Calculated properties

## Cu3FeO6 (space group Cmmm, No. 65)
r2SCAN meta-GGA results
average iron spin moment with its induced spin polarisation included: 4.68 μB

## Mg4Mo2O9 (space group C2/c)
r2SCAN+U results
average molybdenum spin moment with its induced spin polarisation included: 1 μB